the third intermediate in the aqueous cleavage of the Si-H bond of SiH2(NH2)-H (a cluster model of hydrogen-rich nitride or polysilazane) by OH⁻, 3 further explicit waters, etchant at 1 mol/L, associative path; at this point: adduct | ωB97M-V/SMD//B3LYP-D4 | Wiberg bond index of the Si–H bond to the leaving group: 0.79 | IAO charge on the central Si atom: 1.01 e | net atomic charge of the leaving H from IAO population analysis: -0.31 e